rhombohedral ordered Sr0.5Ca0.5Te0.5Se0.5 (R3m), absolute temperature 300 K by r2SCAN+rVV10 => median MFP of heat-carrying phonons 26 nm, median speed of heat-carrying phonons 2.0 km/s, median lifetime of the phonons responsible for heat conduction 13 ps
rhombohedral MnCrTiP3O12 (R3c), absolute temperature 600 K by r2SCAN+U => median MFP of heat-carrying phonons 16 nm, median speed of heat-carrying phonons 3.8 km/s, median lifetime of the phonons responsible for heat conduction 3.5 ps
monoclinic magnesium tin telluride Mg3SnTe4 (P2/c), absolute temperature 300 K by r2SCAN+rVV10 => median MFP of heat-carrying phonons 31 nm, median speed of heat-carrying phonons 2.0 km/s, median lifetime of the phonons responsible for heat conduction 14 ps
hexagonal zinc sulfide (P6_3mc), absolute temperature 300 K by DFT-r2SCAN => median MFP of heat-carrying phonons 300 nm, median speed of heat-carrying phonons 2.5 km/s, median lifetime of the phonons responsible for heat conduction 92 ps